Computed values

When C$_{5}$As$_{4}$ (space group R3c, rhombohedral) is calculated with PET-MAD-S 1.6+D3(BJ) (machine-learned potential) (remark: doubtful: the cell is unstable against strain in DFT), the bulk modulus K is 7 GPa.
We ran PET-OMat-S (machine-learned potential) on Ni$_{2}$Cu$_{2}$Zn (space group R$\bar{3}$m, rhombohedral) and found that its bulk modulus K is 151 GPa.
When YSc$_{2}$InN$_{4}$ (space group Cm, monoclinic) is calculated with r²SCAN, the bulk modulus K is 188 GPa.
When MgHf$_{2}$B$_{6}$ (space group P6/mmm, hexagonal) is calculated with PET-OMat-S (machine-learned potential), the bulk modulus K is 214 GPa.
We ran PBEsol on Ag$_{2}$CuRu$_{2}$ (space group I4/mmm, tetragonal) and found that its bulk modulus K is 180 GPa.
We ran SevenNet-0+D3(BJ) (machine-learned potential) on KSbBr4 (space group C2/m) and found that its bulk modulus K is 15 GPa.
When MnFeCo$_{2}$Si$_{2}$ (space group Pmc2$_{1}$, orthorhombic) is calculated with MACE-MPA-0 (machine-learned potential), the bulk modulus K is 141 GPa.
When Zr$_{2}$Co$_{3}$NiSi$_{4}$ (space group P$\bar{4}$m2, tetragonal) is calculated with LDA, the bulk modulus K is 207 GPa.
We ran PBEsol on Ba$_{2}$CdO$_{3}$ (space group I4/mmm, tetragonal) (on the lattice of Sr2CdO3) and found that its bulk modulus K is 144 GPa.
We ran SevenNet-0 (machine-learned potential) on LiFeSe$_{2}$ (space group P6$_{3}$mc, hexagonal) and found that its bulk modulus K is 56 GPa.
When BaTiSe$_{3}$ (space group Pm$\bar{3}$m, cubic) is calculated with r²SCAN, the bulk modulus K is 66 GPa.
We ran HSE06 on La$_{2}$Rh$_{3}$Cd (space group R$\bar{3}$m, rhombohedral) and found that its bulk modulus K is 101 GPa.
When InAlAsSb (space group Pmc2$_{1}$, orthorhombic) is calculated with PET-OMAD-S (machine-learned potential), the bulk modulus K is 52 GPa.
When CaCoNi$_{2}$Ga$_{4}$ (space group R$\bar{3}$m, rhombohedral) is calculated with MACE-MPA-0 (machine-learned potential), the bulk modulus K is 81 GPa.
When Cs$_{2}$CaCu$_{2}$S$_{4}$ (space group C2/m, monoclinic) is calculated with r²SCAN, the bulk modulus K is 31 GPa.
We ran r²SCAN on Ti$_{2}$ReIr$_{2}$CoAl$_{2}$ (space group P$\bar{4}$m2, tetragonal) and found that its bulk modulus K is 224 GPa.
We ran r²SCAN on Al$_{2}$OTe$_{2}$ (space group Imm2, orthorhombic) and found that its bulk modulus K is 20 GPa.
We ran PBEsol on In$_{2}$Al$_{4}$As$_{5}$P (space group P3m1, trigonal) and found that its bulk modulus K is 68 GPa.
When RbLiZnS$_{2}$ (space group I$\bar{4}$m2, tetragonal) is calculated with PBEsol, the bulk modulus K is 33 GPa.
We ran PBEsol on Al$_{4}$P$_{3}$Bi (space group I$\bar{4}$2m, tetragonal) (on the lattice of Ga4P3Bi) and found that its bulk modulus K is 77 GPa.
We ran PBEsol on CuInGa$_{4}$Se$_{8}$ (space group P$\bar{4}$2m, tetragonal) and found that its bulk modulus K is 43 GPa.
We ran r²SCAN on Sr$_{6}$CSCl$_{6}$ (space group P4/mmm, tetragonal) and found that its bulk modulus K is 37 GPa.
We ran PET-OMat-S (machine-learned potential) on Ta$_{4}$Mo$_{2}$C$_{3}$ (space group P3m1, trigonal) and found that its bulk modulus K is 246 GPa.
When FeNi$_{6}$ (space group R$\bar{3}$m, rhombohedral) is calculated with EAM (force field), the bulk modulus K is 169 GPa.